WC run on La2Pd3InSn4 intermetallic (space group P-4m2, #115), neutral In self-interstitial, supercell size: 30 atoms, reference: pure elements (remark: doubtful: it includes the strain energy of another functional's geometry) finished: defect formation energy = 3.0 eV
r²SCAN+SOC run on A15 V3Si (space group Pm-3n), Pb substituting for Si, 12.5% Pb finished: average DOS within approximately ±0.4 eV of the Fermi level = 1.070 states/eV per atom
PBEsol run on NpTe (space group Pm-3m), (110) surface, 10.4 Å film finished: average DOS within approximately ±0.2 eV of the Fermi level = 3.416 states/eV per atom, spin polarization P close to the Fermi level = 91.61 %, maximum local spin moment = 4.169 μB
PBEsol run on LaGa2Al2 intermetallic (space group I4/mmm, #139), substitutional Ba on the La site, 1 out of 9 finished: ΔE_sub = 0.7 eV
r²SCAN+rVV10 run on IrGe4 (iridium germanide) (space group P3121, #152), substitutional Bi on the Ge site (site 2 of 3), 1 out of 24 finished: average DOS within approximately ±0.4 eV of the Fermi level = 0.190 states/eV per atom
r²SCAN run on PdNb2Te6 (palladium niobium telluride), substitutional Ir on the Nb site in a sheet, 1 out of 6 finished: length of lattice vector a = 3.604 Å, cell length b = 20.40 Å, thickness t measured between outermost atomic centres = 4.308 Å, mean dopant–neighbour distance over the 7 closest atoms = 2.747 Å, per-atom area change ΔA/A_0 = 0.603 %
r²SCAN run on VZn7 (space group Fm-3m), neutral Zn vacancy (next to 12 Zn), 32-atom cell finished: mean outward relaxation of the nearest neighbours around the defect = -0.059 Å, largest host-atom relaxation distance = 0.059 Å
r²SCAN run on La3Cu3Al intermetallic (space group P21/m, #11), neutral Cu vacancy (9-fold site), periodic cell with 28 atoms (remark: doubtful: the result may have an error that comes from the set-up or the analysis) finished: mean outward relaxation of the nearest neighbours around the defect = 0.190 Å
HSE06 run on Na3Sr3Sb2Bi, (10-10) thin film, ca. 14 Å thick, in the ordered crystal's own setting, outermost Sr sites occupied by Ca finished: electron affinity = 2.4 eV
PBEsol run on LaCu2GaSn intermetallic (space group P4/nmm, #129), (100) surface plane, d_slab = 4.4 Å (remark: doubtful: the cells may differ in a second way, such as a distortion that only some of them made, so their differences needn't come from the stated change) finished: γ_surf = 1.2 J/m2
PBEsol run on NbMoCo5Pt intermetallic (space group P1, #1) finished: volume per atom = 12 Å³/atom
r²SCAN run on TiNi4Cu3 intermetallic (space group I4/mmm, #139), (100) surface plane, d_slab = 7.3 Å finished: electron work function = 4.5 eV
AM05 run on CoCuAl6 intermetallic (space group Pmmm, #47), neutral Cu on the Co site, periodic cell with 32 atoms finished: average DOS within approximately ±0.4 eV of the Fermi level = 0.434 states/eV per atom
SevenNet-0 (machine-learned potential) run on K2SrZn2S4 (potassium strontium zinc sulfide) (space group C2/m, #12), neutral Sr on the K site, supercell size: 27 atoms, reference: pure elements finished: defect formation energy = -1.0 eV
r²SCAN run on KBaSb (potassium barium antimonide) (space group F-43m, #216), substitutional Te on the Sb site, 1 out of 8 (remark: doubtful) finished: calculated width of the largest electronic gap close to E_F = 1.442 eV
HSE06 run on GdPdAl intermetallic, (10-10) thin film, approximately 12 Å thick, with Lu on the outermost Gd sites finished: net magnetization = 1.6 μ_B/atom
DD-r²SCANH run on Mg3Cd3S2Se4 (space group P3m1, #156), substitutional Sb on the Cd site (next to 3 S and 1 Se), 1 out of 12 (remark: doubtful) finished: calculated width of the largest electronic gap close to E_F = 1.698 eV
SOGGA run on Mg5Zn4Al4 intermetallic (space group I4/m, #87), (101) surface plane, d_slab = 7.6 Å finished: electron work function = 3.9 eV
r²SCAN run on SrCu3Ge2 (space group P63/mmc), Li substituting for Cu (7-fold site), 1 in 18 finished: average DOS within approximately ±0.4 eV of the Fermi level = 0.379 states/eV per atom
PBEsol run on Rh4CuZnGa2 intermetallic (space group P4/mmm, #123), neutral Zn on the Rh site, periodic cell with 32 atoms finished: average DOS within approximately ±0.4 eV of the Fermi level = 0.511 states/eV per atom
PBEsol run on Ni2GaSi (space group P4/mmm), Pd substituting for Ni, 1 in 16 finished: average DOS within approximately ±0.4 eV of the Fermi level = 0.275 states/eV per atom
optB86b-vdW run on RhNi3 intermetallic (space group I4/mmm, #139), (100) surface plane, d_slab = 7.1 Å (remark: doubtful: it includes the strain energy of another functional's geometry) finished: γ_surf = 2.6 J/m2
MACE-MPA-0 (machine-learned potential) run on Hf2Fe3Pt intermetallic (space group P63/mmc, #194), substitutional Au on the Fe site, 1 out of 18 finished: ΔE_sub = 0.4 eV
r²SCAN run on SrMn2F6 (space group C2/m), Zn substituting for Mn, 1 in 8 (remark: not the ground state) finished: cell spin magnetic moment = 35 μB, maximum local spin moment = 4.373 μB
MACE-MPA-0 (machine-learned potential) run on MgMnSi (magnesium manganese silicide) (space group P4/nmm, #129), (100) surface plane, d_slab = 3.8 Å finished: γ_surf = 1.3 J/m2
PBEsol run on ordered HfS0.5Se1.5 (space group P3m1, #156), neutral S vacancy, supercell size: 24 atoms, reference: pure elements (remark: doubtful: it includes the strain energy of another functional's geometry) finished: defect formation energy = 4.2 eV
r²SCAN run on LaRhNiSi2 (space group I-4m2), Cu substituting for Ni, 1 in 5 finished: ΔE_sub = 0.5 eV
SevenNet-0 (machine-learned potential) run on Ni3AuZn2 intermetallic (space group P4/mmm, #123), (101) surface plane, d_slab = 8.0 Å finished: γ_surf = 1.6 J/m2
PBEsol+DMFT run on BaLaFeO4 (barium lanthanum iron oxide) (space group I4mm, #107), neutral La vacancy, periodic cell with 35 atoms finished: largest paramagnetic-state d-shell local moment at long times = 4.319 μB, maximum instantaneous local moment of a d shell = 4.399 μB
PBEsol run on NbPt5Pd2 intermetallic (space group I4/mmm, #139), substitutional Ta on the Nb site, 1 out of 5 finished: ΔE_sub = -0.3 eV
PBEsol run on RuAl5 (space group I4/mcm), neutral Al vacancy (2-fold site), 24-atom cell finished: average DOS within approximately ±0.4 eV of the Fermi level = 0.504 states/eV per atom
PBEsol run on indium vanadate (InVO4), (001) thin film, approximately 7 Å thick, with Se on the outermost O sites finished: calculated E_gap = 0.0 eV